DFT results

| Formula | Space group | Case | Functional | Result |
|---|---|---|---|---|
| La2NiS4 | I4/mmm | -3% uniaxial strain along [001] | DFT-PBE | N(E) within ~0.2 eV of E_F 0.684 states/eV per atom; spin polarization P close to the Fermi level -54.18 %; highest spin moment of any atom 0.724 μ_B; strain energy 5.495 meV per atom; stress along the uniaxial loading direction (positive for tension) -2.626 GPa |
| VTaSe4 | P-6m2 | -3% biaxial strain in the (0001) plane | DFT (LDA) | N(E) within ~0.2 eV of E_F 0.899 states/eV per atom; spin polarization P close to the Fermi level -7.15 %; highest spin moment of any atom 0.396 μ_B |
| In5Sn | C2/m | +0.75% biaxial strain in the (010) plane | DFT-PBE | N(E) within ~0.2 eV of E_F 0.499 states/eV per atom; strain energy 0.288 meV per atom; half-trace of the in-plane stress tensor (compression negative) 0.128 GPa |
| ZrTe2 | P-3m1 | +2% biaxial strain in the (0001) plane | DFT (LDA) | N(E) within ~0.2 eV of E_F 0.304 states/eV per atom; Fermi velocity averaged over the Fermi surface 4.787 10⁵ m/s; strain energy 6.359 meV per atom; half-trace of the in-plane stress tensor (compression negative) 1.821 GPa |
| PdIn2 | R3m | - | DFT-PBEsol | N(E) within ~0.2 eV of E_F 0.420 states/eV per atom; Fermi velocity averaged over the Fermi surface 7.674 10⁵ m/s |
| ZrHfInC | P-6m2 | on the lattice of ZrTiInC | rev-vdW-DF2 | N(E) within ~0.2 eV of E_F 0.272 states/eV per atom |
| Ti4C3N | R-3m | - | AM05 | N(E) within ~0.2 eV of E_F 0.205 states/eV per atom |
| LaCo2GeSi | I4mm | -2.25% biaxial strain in the (110) plane | revPBE | N(E) within ~0.2 eV of E_F 0.878 states/eV per atom |
| HfTiCN | R3m | - | revPBE | N(E) within ~0.2 eV of E_F 0.283 states/eV per atom |
| Sn3Ge5 | P3m1 | - | SCAN | N(E) within ~0.2 eV of E_F 0.141 states/eV per atom |
| MgNiH2 | P4/mmm | +1% biaxial strain in the (001) plane | DFT-PBEsol | N(E) within ~0.2 eV of E_F 0.174 states/eV per atom; Fermi velocity averaged over the Fermi surface 7.893 10⁵ m/s |
| NaHg3 | Pm-3m | - | DFT-PBEsol | N(E) within ~0.2 eV of E_F 0.316 states/eV per atom; Fermi velocity averaged over the Fermi surface 9.832 10⁵ m/s |
| Ti2PtPdSi4 | Pm | -2% uniaxial strain along [010] | DFT (r2SCAN) | N(E) within ~0.2 eV of E_F 0.376 states/eV per atom; strain energy 1.324 meV per atom; stress along the uniaxial loading direction (positive for tension) -1.341 GPa |
| Ti2AgCu3Al2 | Pm | -4.5% biaxial strain in the (010) plane, other dimensions held | DFT (LDA) | N(E) within ~0.2 eV of E_F 0.732 states/eV per atom; highest spin moment of any atom 0.000 μ_B |
| FePtPdNi | P2/m | +4.5% uniaxial strain along [100] | DFT-PBEsol | N(E) within ~0.2 eV of E_F 1.079 states/eV per atom; Fermi velocity averaged over the Fermi surface 3.023 10⁵ m/s; spin polarization P close to the Fermi level -62.48 %; highest spin moment of any atom 2.950 μ_B; strain energy 19.43 meV per atom; stress along the uniaxial loading direction (positive for tension) 10.40 GPa |
| Ni2GeSi | Pmn21 | on the lattice of Pd2GeSi | SCAN | N(E) within ~0.2 eV of E_F 0.390 states/eV per atom |